La5Ga2 (C2/c), (100) surface, 8.0 Å film by r²SCAN -> mean distance to the nearest neighbour 3.089 Å, distance between the film's outermost nuclei 6.917 Å, shortest distance between two atoms 3.047 Å
Se8 Si1 V4 (F-43m), (001) surface, d_slab = 5.0 Å by PBEsol -> mean distance to the nearest neighbour 2.358 Å, distance between the film's outermost nuclei 3.055 Å, shortest distance between two atoms 2.341 Å
Ag2 Ba4 Pt1 (C2/m), (110) surface, d_slab = 4.5 Å by r²SCAN -> mean distance to the nearest neighbour 2.932 Å, distance between the film's outermost nuclei 2.555 Å, shortest distance between two atoms 2.715 Å
Cs2RbGaF6 (Fm-3m), (110) surface, 12.9 Å film by HSE06 -> mean distance to the nearest neighbour 2.203 Å, distance between the film's outermost nuclei 11.93 Å, shortest distance between two atoms 1.860 Å
Co1 Ni2 Ta1, (100) film, thickness ≈ 7 Å, Ru substituted for the outermost Co by PBEsol -> mean distance to the nearest neighbour 2.498 Å, height between the outermost atoms 5.641 Å, distance from a replaced site to the nearest atom of the rest of the film 2.521 Å
Co8 Mn1 (I4/mmm), (001) surface, d_slab = 6.9 Å by r²SCAN -> mean distance to the nearest neighbour 2.428 Å, distance between the film's outermost nuclei 5.604 Å, shortest distance between two atoms 2.408 Å
Ir1 Ta1, (101) film, film thickness ~11 Å, {210}-oriented with respect to the parent cubic axes, Rh in place of the outermost Ir by PBEsol -> mean distance to the nearest neighbour 2.690 Å, height between the outermost atoms 9.324 Å, distance from a replaced site to the nearest atom of the rest of the film 2.644 Å
Zr6AlN (R-3), (11-20) surface, 8.4 Å film by r²SCAN -> mean distance to the nearest neighbour 2.308 Å, distance between the film's outermost nuclei 7.365 Å, shortest distance between two atoms 2.092 Å